{"formula": "In4Te2SeS", "sg": "P3m1, No. 156", "case": "under biaxial strain of -1.5% in the (0001) plane", "xc": "PBE+D3(BJ)", "energy relative to the unstrained cell [meV/atom]": 3.335, "mean in-plane stress, positive in tension [GPa]": -1.035}
{"formula": "Cd3S2Se", "sg": "P-3m1", "case": "+1.5% biaxial strain in the (10-10) plane, other dimensions held", "xc": "PBEsol+SOC", "remark": "doubtful: it includes the strain energy of another functional's geometry", "energy relative to the unstrained cell [meV/atom]": 6.551}
{"formula": "WMoO6", "sg": "Cmcm", "case": "-1.5% biaxial strain in the (001) plane", "xc": "PBEsol", "energy relative to the unstrained cell [meV/atom]": 7.496}
{"formula": "Sn4S7Se", "sg": "Cm, No. 8", "case": "under biaxial strain of -1.5% in the (100) plane", "xc": "PBE+D3(BJ)", "energy relative to the unstrained cell [meV/atom]": 4.869, "mean in-plane stress, positive in tension [GPa]": -2.273}
{"formula": "magnesium zinc oxide MgZn3O4", "sg": "Cm, No. 8", "case": "under biaxial strain of +2.4% in the (100) plane", "xc": "r2SCAN", "energy relative to the unstrained cell [meV/atom]": 8.571, "mean in-plane stress, positive in tension [GPa]": 4.671}
{"formula": "Pt3Pd3GeSi2", "sg": "Amm2, No. 38", "case": "under biaxial strain of +2.4% in the (001) plane", "xc": "PET-OMat-S (machine-learned potential)", "energy relative to the unstrained cell [meV/atom]": 4.473, "mean in-plane stress, positive in tension [GPa]": 1.907}
{"formula": "SiGe", "sg": "R3m", "case": "-3% biaxial strain in the (11-20) plane", "xc": "Tersoff (force field)", "energy relative to the unstrained cell [meV/atom]": 23.89, "mean in-plane stress, positive in tension [GPa]": -6.258}
{"formula": "SrPbTi2O6", "sg": "P4/mmm", "case": "-1% biaxial strain in the (001) plane", "xc": "MACE-MPA-0 (machine-learned potential)", "energy relative to the unstrained cell [meV/atom]": 2.593, "mean in-plane stress, positive in tension [GPa]": -3.427}